crystal & symmetry & method & result \\
\hline
LaYRhPd & No. 38 & PET-OMat-S (machine-learned potential) & shear modulus (Hill average) 22.00 GPa; Young's modulus (Hill average) 60.26 GPa; Poisson's ratio (Hill average) 0.369; longitudinal speed of sound in a polycrystal 3.694 km/s; transverse speed of sound in a polycrystal 1.681 km/s; elastic Debye temperature 197.5 K \\
Y$_{4}$Ti$_{4}$Si$_{3}$Ge & No. 107 & r²SCAN & lowest optical phonon at the zone centre (negative if imaginary) 114.2 cm⁻¹ \\